Calculations on PaSbO5 (C2/c) with DFT (r2SCAN) yield a formation energy of -2.70 eV per atom.

Calculations on a neutral vacant Te site (Va_Te) in ordered Mg0.5Cd0.5Te0.75Se0.25 (C2) with DFT (r2SCAN) yield a change of the net moment by a vacancy of 0.00 μB.

With DFT (r2SCAN), we obtain for HgNi2Se3 (P-3m1) a mean surface energy of the equilibrium shape of 0.49 J/m², a share of the equilibrium shape on its main form of face of 35 %, a flatness of the equilibrium shape of 2.369, an elongation of the equilibrium shape of 1, a sphericity of the equilibrium shape of 0.83 and a formation energy of a 5 nm particle of -0.254 eV per atom.

With r²SCAN+rVV10, we obtain for potassium tritelluride (K2Te3) (Pnma) a formation energy of -0.86 eV per atom.

Calculations on LuBiO2 (R-3m) with DFT (r2SCAN) yield a magnetic moment of 0.00 μB per atom.

Calculations on TiMo (Cmmm) with DFT (r2SCAN) yield a formation energy of -0.06 eV per atom.

Calculations on Ag8PbCd3Zn12Ga8S32 (P1) with HSEsol yield a calculated band gap of 2.15 eV.

With HSEsol, we obtain for ordered Mg0.9375Hg0.0625Te0.5S0.5 (C2) a magnetic moment of 0.00 μB per atom.

Calculations on HgIn4Se3 (010) (Pmn21) with r²SCAN+rVV10 yield a surface energy of 0.35 J/m².

With DFT (PBEsol), we obtain for Sc4TiN5 (Immm) a density of 4.63 g/cm³, an energy above competing phases of 9 meV/atom and a states at Fermi level of 0.17 per eV per atom.

With DFT (LDA), we obtain for the (112) surface of Hf5N2 (C2/c) a surface energy of 2.27 J/m².

Calculations on cubic hafnium pyrovanadate (Pa-3) (ion: Cu, by: interstitial, directions: 1) with r²SCAN+U (on a learned potential's structures, which DFT didn't relax again where its forces were small, with any size correction from that potential's own relaxations) (remark: here with no correction for the supercell's size) yield a migration barrier for interstitial Cu along the easiest path of 0.337 eV.